Calculated properties

Compound & Space group & Functional & Result \\
\hline
FeCo4 & I4/m & r2SCAN, quasi-harmonic to first order & mean linear thermal expansion at 300 K by r2SCAN 8.5 10⁻⁶/K; mean linear thermal expansion from 300 to 1000 K by r2SCAN 9.2 10⁻⁶/K; mean Grüneisen parameter at 300 K by r2SCAN 1.47; thermal pressure coefficient at 300 K by r2SCAN 5.06 MPa/K \\
triclinic V$_{2}$LuO$_{6}$ & P$\bar{1}$ & r2SCAN+U & volume 11.7 Å³/atom \\